Crystal; Case; Method; Remark; Electric quadrupole coupling constant C_Q of the O-17 nucleus [MHz]
amorphous In-Ga-Zn oxide (In:Ga:Zn = 2:1:2); "O atom (bonded to 2 In and 2 Zn; 2.57 Å from the defect) at interstitial H (charge +1; as a hydroxyl; nearest metals Zn at 2.4 Å, In at 2.7 Å, In at 2.7 Å, In at 2.8 Å and Zn at 2.9 Å)"; HSE06 on r2SCAN geometries; "such values missed their lab check; a learned potential made the glass"; -2.70
a-Ga-Zn-O (cation ratio Ga:Zn = 1:5); O atom (bonded to 4 Zn at 1.93 to 2.05 Å), melt-quench model no. 5, without defects; r2SCAN with semicore states; "such values missed their lab check; a learned potential made the glass"; 2.78